Calculated properties

We ran DFT-r2SCAN on Cs2GeF2Cl4 (I4/mmm) (at 4 GPa) and found that its lowest Γ-point phonon frequency excluding acoustic modes (imaginary reported as negative) is 16.82 1/cm, its average high-frequency dielectric constant is 2.811, its isotropically averaged refractive index n(λ → ∞) is 1.677 and its refractive index difference ne − no is -0.070.
When In₄Cu₂SbPTe₄ (No. 21) is calculated with r²SCAN+SOC (remark: doubtful: the gap is so narrow that the bands may be crossed or inverted), the calculated band gap is 0.08 eV.
When Ni₄La₂AsPN₂ (No. 38) is calculated with DFT-PBEsol, the polycrystalline longitudinal sound velocity is 5.980 km s⁻¹, the transverse elastic wave velocity in the polycrystal is 3.338 km s⁻¹ and the Debye temperature ΘD from the average sound velocity is 461.5 K.
When TlCs₂Cl₃ (No. 71) is calculated with DFT-PBEsol, the V/N is 37.6 Å³ per atom.